Computed values

Task: estimate the PET-OMat-S (machine-learned potential) result for Co4Ni5PtCu2 [I4/mmm].
Answer: bulk modulus 183 GPa

Q: What does r²SCAN+D3(BJ) give for Hg2AsI2 [P-1]?
A: The mean electron effective mass is 0.43 electron masses.

Task: estimate the hybrid DFT (HSE06) result for Nb2V4N3 [C2].
Answer: bulk modulus 294 GPa

Q: What does GFN1-xTB (tight binding) give for NaAg4Br5 [I4/mmm] (-0.8% biaxial strain parallel to (001))?
A: The energy relative to the unstrained cell is 0.821 meV/atom and the mean in-plane stress, positive in tension is -0.681 GPa.

Task: estimate the DFT (PBEsol) result for Ag3PSe4 [P-43m].
Answer: density of states within about 0.2 eV of the Fermi level 0.189 states/eV per atom, shear modulus (Hill average) 11.12 GPa, Young's modulus (Hill average) 31.35 GPa, elastic constant C11 66.24 GPa, elastic constant C12 53.11 GPa and elastic constant C44 15.84 GPa

Task: estimate the DFT (r2SCAN) result for Cu2HgSnSTe3 [Cm] (under 4.5 GPa pressure).
Answer: calculated band gap 0.00 eV

Q: What does TM give for LuPd2Ag [P4/mmm]?
A: The volume is 17.0 Å³ per atom.

Q: What does DFT (r2SCAN) give for AgAlO2 [P63/mmc] (sheared by +1.12% between the [11-20] and [0001] axes)?
A: The energy relative to the unstrained cell is 0.098 meV/atom and the shear stress is 0.203 GPa.

Q: What does PET-OMAD-S (machine-learned potential) give for PtPdAgMg [Pmmm]?
A: The volume is 15.4 Å³ per atom.

Task: estimate the DFT (PBEsol) result for CaSb2O6 [C2/m].
Answer: highest zone-centre vibration of the computed cell 757.0 cm⁻¹

Task: estimate the DFT (LDA) result for wolframite-type MgMoO4 (remark: doubtful).
Answer: hole mass (harmonic mean over directions) 2.922 m_e

Task: estimate the PET-OMAD-S (machine-learned potential) result for YAlO2S [P4mm].
Answer: lowest optical phonon at the zone centre (negative if imaginary) 188.5 cm⁻¹, mean lattice thermal conductivity at 300 K 22.52 W/(m K), lattice thermal conductivity across the c axis at 300 K 25.59 W/(m K), lattice thermal conductivity along the c axis at 300 K 16.40 W/(m K) and mean lattice thermal conductivity at 300 K with a single isotope of each element 22.62 W/(m K)

Task: estimate the DFT (r2SCAN) result for Zr4CoCu [Cmmm].
Answer: density of states within about 0.2 eV of the Fermi level 0.657 states/eV per atom

Task: estimate the hybrid DFT (HSE06) result for LiNaGeF6 [P312].
Answer: volume 12.2 Å³ per atom

Q: What does DFT (PBEsol) give for Ca2CdTeO6 [R3] (remark: doubtful)?
A: The hole mass (harmonic mean over directions) is 2.564 m_e.

Q: What does DFT (PBEsol) give for HgIn2Se4 [I-4]?
A: The formation energy is -0.43 eV per atom.